First-principles data

Sr$_2$CaAg$_3$ (space group P$\bar{3}$m1, no. 164), (11$\bar{2}$0) face, 8.0 Å film by PET-OMAD-S (machine-learned potential) -> surface energy 0.50 J/m2
VPt$_7$ (space group I4/mmm, no. 139) by PBEsol+SOC -> density of states within about 0.2 eV of the Fermi level 1.196 states/eV per atom, largest spin moment on one atom 0.661 μB, largest orbital moment on one atom, in size 0.042 μB
orthorhombic-I HfO$_2$, (010) face, 5.0 Å film by r²SCAN -> electron affinity 3.10 eV; vs expt.: HfO2 (phase not stated): electron affinity 2.5 eV
FeAuSb$_4$ (space group P2/m, no. 10), (110) face, 12.5 Å film by r²SCAN -> work function 4.72 eV
Zr$_3$MoC$_2$N$_2$ (space group Cm, no. 8), (010) face, 8.0 Å film by HSE06 -> density of states within about 0.2 eV of the Fermi level 0.273 states/eV per atom
Sr$_2$AlO$_4$ (space group I4/mmm, no. 139), (001) face, 12.4 Å film by PBEsol -> work function 4.24 eV
ordered Ga$_{0.75}$Al$_{0.25}$As (space group R3m, no. 160), neutral gallium vacancy (site 6 of 6), 48-atom cell, from the pure elements by r²SCAN (remark: doubtful) -> defect formation energy 3.87 eV
cinnabar-type HgSe (space group P3221), Bi substituting for Se, 1 in 12 by vdW-DF (remark: doubtful: it includes the strain energy of another functional's geometry) -> substitution energy 1.24 eV
Y$_2$HfRh$_2$ (space group P4/mbm, no. 127) by MACE-MPA-0 (machine-learned potential) -> bulk modulus 101 GPa
LaPd2Al3 (space group P6/mmm) by OFR2 -> density of states within about 0.4 eV of the Fermi level 0.484 states/eV per atom
ordered Sn$_{0.5}$Ge$_{0.5}$Se$_{0.5}$Te$_{0.5}$ (space group R3m, no. 160) by PBEsol -> elastic constant C33 54.33 GPa, elastic constant C44 39.36 GPa, Poisson's ratio (Hill average) 0.226, longitudinal speed of sound in a polycrystal 3.642 km/s, transverse speed of sound in a polycrystal 2.166 km/s, elastic Debye temperature 239.9 K
Ca$_5$N$_2$Se$_2$ (space group C2/m, no. 12) by vdW-DF2 -> calculated band gap 1.34 eV
Ti$_4$TaN$_4$ (space group I4/m, no. 87), (100) face, 13.3 Å film by r²SCAN -> calculated band gap 0.00 eV
Ca$_3$Pd$_2$Au, (110) slab, about 7 Å thick by WC -> work function 3.17 eV
Ti$_3$Co$_5$B$_2$ (space group P4/mbm, no. 127), neutral cobalt on the boron site, 40-atom cell by PBEsol -> density of states within about 0.4 eV of the Fermi level 0.607 states/eV per atom
Cr$_6$AlP (space group Pm$\bar{3}$, no. 200), substitutional selenium impurity at the phosphorus site, 1 in 4 by PBEsol+DMFT -> largest lasting moment of a d shell in the paramagnet 0.218 μB, largest instantaneous moment of a d shell 1.990 μB
ordered In$_{0.6}$Ga$_{0.4}$Te (space group I4/mmm, no. 139), (110) face, 6.1 Å film by LDA (remark: doubtful) -> density of states within about 0.2 eV of the Fermi level 0.377 states/eV per atom
La$_3$BiSe$_2$ (space group P$\bar{3}$m1, no. 164), (10$\bar{1}$0) face, 11.4 Å film by r²SCAN -> work function 2.93 eV
Mg3Y3CuZnGa (space group P3), neutral Y interstitial, 27-atom cell by WC -> density of states within about 0.4 eV of the Fermi level 0.682 states/eV per atom
AuAg$_5$In$_2$ (space group Pbam, no. 55), neutral indium on the silver site (site 2 of 3), 32-atom cell, from the pure elements by HSE06 (remark: doubtful: it includes the strain energy of another functional's geometry) -> defect formation energy 0.32 eV
Mg5LaAg4 (space group P4/mmm), (101) surface, 9.7 Å film by PBEsol -> surface energy 1.05 J/m2
TaMo$_2$S$_6$ (space group Cm, no. 8), freestanding sheet, 1 layer by r2SCAN+D3(BJ)-ATM -> cleavage energy 0.36 J/m2
IrRh$_2$In$_3$, (010) slab, about 13 Å thick ({110} on the underlying cubic axes), with Tl for the outermost In by PBEsol -> mean distance to the nearest neighbour 2.730 Å, height between the outermost atoms 11.71 Å, distance from a replaced site to the nearest atom of the rest of the film 2.815 Å
kesterite Cu2ZnGeS4 (space group I-4), Pb substituting for Zn, 1 in 5 by SevenNet-l3i5 (machine-learned potential) -> substitution energy 1.45 eV
Rh$_2$Al$_5$ (space group P6$_3$/mmc, no. 194), substitutional molybdenum impurity at the rhodium site (12-fold site), 1 in 8 by vdW-DF2 (remark: doubtful: it includes the strain energy of another functional's geometry) -> substitution energy 2.07 eV
La$_2$Sb (space group P4/nmm, no. 129), (001) face, 9.0 Å film by r2SCAN+SOC (remark: doubtful: it includes the strain energy of another functional's geometry) -> surface energy 0.69 J/m2
Ta$_4$N$_5$ (space group I4/m, no. 87), (100) face, 6.8 Å film by r²SCAN -> mean distance to the nearest neighbour 2.018 Å, distance between the film's outermost nuclei 6.075 Å, shortest distance between two atoms 1.935 Å
Hf$_3$Zn$_2$ (space group P4/mmm, no. 123), (101) face, 6.3 Å film by PBEsol -> density of states within about 0.2 eV of the Fermi level 1.111 states/eV per atom
Sc2SbSe (space group Pmmn) by r²SCAN -> energy of formation -1.47 eV/atom
MgMnBi2S4Cl2 (space group C2/m) by HSE06 (remark: not the ground state) -> shortest distance between two atoms 2.534 Å
Ca$_2$Pb$_3$As$_3$O$_{12}$Br (space group P6$_3$/m, no. 176) by PBEsol -> elastic Debye temperature 280.9 K
Ba2BiTaO6 (space group R-3), Ge substituting for Ta, 1 in 4 by r2SCAN+D3(BJ) (remark: doubtful) -> net spin moment of the cell 1 μB